DFT results

Compound; Symmetry; System; experiment; Functional; Remark; Result
HfNbSnS6; R3; -; -; rVV10; -; near-Fermi-level density of states (DOS, window half-width ≈ 0.2 eV) 0.251 states/eV per atom
WCuAl; P4/nmm, tetragonal; -; -; r2SCAN; -; "cell parameter a 3.171 Å; lattice constant c 8.461 Å; ρ_calc 10.71 g/cc; average nearest-neighbour interatomic distance 2.584 Å; mean interatomic distance between tungsten and its 14 nearest neighbouring atoms 2.857 Å"
Mg2SnPbS2Se2; Cm, monoclinic; -; -; r2SCAN; without LO-TO splitting; highest Γ-point phonon frequency 304 1/cm
BeZnGe2As4; I-4, tetragonal; [110] axis strained uniaxially by -1%; -; HSE06; -; "computed minimum vertical band gap 1.533 eV; ΔE vs. the undeformed cell 0.866 meV per atom; stress along the uniaxial loading direction (positive for tension) -1.315 GPa"
InScAl6N8; P3m1, trigonal; -; -; vdW-DF3-opt2; -; electron effective mass m* 0.47 m_e
Hf3NbNi2; Fmm2; -; -; OFR2; -; computed band-gap energy 0.00 eV
MoAg3; Pmmm; -; -; EAM (force field); "doubtful: it relaxed to a cell whose proportions differ from the given one's by over 8%; without LO-TO splitting"; highest Γ-point phonon frequency 185 1/cm
SrZr2Pt2; I4/mmm, tetragonal; -; -; r2SCAN; -; "ρph(300 K) in the ab plane 20.08 μΩ·cm; phonon-induced electrical resistivity in the c direction at 300 K 25.01 μΩ·cm; λep 0.251; electronic MFP λe (T = 300 K) 10.41 nm"
PtAs; P-3m1, trigonal; -; -; HSE06; -; "near-Fermi-level density of states (DOS, window half-width ≈ 0.2 eV) 0.332 states/eV per atom; average band velocity magnitude at EF 10.09 10⁵ m/s"
monoclinic Ga2S3; Cc; -; Ga2S3 (γ, F-43m): electronic permittivity 5.8 (298 K, infrared reflectivity); r2SCAN; -; "frequency of the lowest Γ-point optical mode (negative values denote imaginary frequencies) 73.88 1/cm; mean electronic dielectric constant ε∞ 5.461; zero-frequency electronic refractive index (directional average) 2.337"
MgTlBiCl6; P312; -; -; LDA; -; computed band-gap energy 3.52 eV
AuCoS2; P63/mmc, hexagonal; -; -; PET-MAD-S 1.6 (machine-learned potential); -; "elastic modulus C44 29.69 GPa; Poisson's ratio (Voigt–Reuss–Hill average) 0.312; polycrystalline longitudinal elastic wave velocity vl 4.645 km s⁻¹; isotropic aggregate VS 2.429 km s⁻¹; Debye temperature derived from elastic moduli 316.8 K"
Sc2ZnO4; R3m; -; -; r2SCAN; -; hole eff. mass (directional harmonic avg.) 1.113 m_e
Ba3SrHf4O12; Amm2; -; -; PET-MAD-S 1.6 (machine-learned potential); -; volume 14.4 Å^3/atom
BaSrPd4Sn4; P-1, triclinic; -; -; PET-OMAD-S (machine-learned potential); -; heat of formation -0.72 eV per atom
YTiAu2Ge2; P3m1; -; -; PBEsol; -; B0 112 GPa
Ba2HfZrAu4Ga4; Imm2; -; -; r2SCAN; -; heat of formation -0.70 eV per atom
MAX-phase Zr2InN; -; [0001] axis strained uniaxially by +1.5%; -; PBEsol; -; "near-Fermi-level density of states (DOS, window half-width ≈ 0.2 eV) 0.394 states/eV per atom; ΔE vs. the undeformed cell 1.976 meV per atom; stress along the uniaxial loading direction (positive for tension) 2.646 GPa"
NaLiAl2Te4; I-4; -; -; PBEsol; -; "hole eff. mass (directional harmonic avg.) 0.491 m_e; Voigt–Reuss–Hill shear modulus 8.06 GPa; E_VRH 21.96 GPa; elastic modulus C11 43.09 GPa; elastic modulus C12 20.14 GPa"
NiPtAl2; P4/mmm; -; -; BEEF-vdW; without LO-TO splitting; highest Γ-point phonon frequency 322 1/cm
Heusler-type Mn3Si; -; -; -; HISS; doubtful; frequency of the lowest Γ-point optical mode (negative values denote imaginary frequencies) 169.7 1/cm
TaBS; R-3m, rhombohedral; -; -; rVV10; -; "near-Fermi-level density of states (DOS, window half-width ≈ 0.2 eV) 0.174 states/eV per atom; Voigt–Reuss–Hill shear modulus 51.03 GPa; E_VRH 127.6 GPa; elastic modulus C11 302.6 GPa; elastic modulus C12 73.04 GPa; elastic modulus C13 21.66 GPa"
SnSeTe; P-3m1, trigonal; biaxially strained by +1.5% in the (0001) plane; -; rVV10; doubtful; near-Fermi-level density of states (DOS, window half-width ≈ 0.2 eV) 0.688 states/eV per atom
Ta10NbV; C2/m, monoclinic; -; -; r2SCAN+rVV10; -; volume 17.5 Å^3/atom
Co2FeAl; Fm-3m; +0.75% uniaxial strain along [111]; -; EAM (force field); -; "ΔE vs. the undeformed cell 0.512 meV per atom; stress along the uniaxial loading direction (positive for tension) 1.772 GPa"
KIn3Br4; Cmmm; -; -; r2SCAN+SOC; doubtful; electron effective mass m* 0.32 m_e
MgAg2GeS4; P-42m, tetragonal; -; -; PBEsol; -; "elastic modulus C33 80.72 GPa; elastic modulus C44 26.14 GPa; Poisson's ratio (Voigt–Reuss–Hill average) 0.373; polycrystalline longitudinal elastic wave velocity vl 4.597 km s⁻¹; isotropic aggregate VS 2.068 km s⁻¹; Debye temperature derived from elastic moduli 248.8 K"
Cu2GeSSe2; Cmc21, orthorhombic; biaxially strained by +1.2% in the (010) plane; -; HLE16; -; computed band-gap energy 0.50 eV
CaPdCuP2; I-4m2, tetragonal; -; -; r2SCAN; -; heat of formation -0.81 eV per atom
InCl2Br; C2/m, monoclinic; -; -; PET-OMAD-S+D3(BJ) (machine-learned potential); -; volume 26.4 Å^3/atom
TaRh2Al; P4/mmm, tetragonal; lattice parameters set to WRh2Al values; -; PET-MAD-S 1.6 (machine-learned potential); -; frequency of the lowest Γ-point optical mode (negative values denote imaginary frequencies) 115.5 1/cm
SrAgSb; P63/mmc; -; -; PBEsol; -; heat of formation -0.76 eV per atom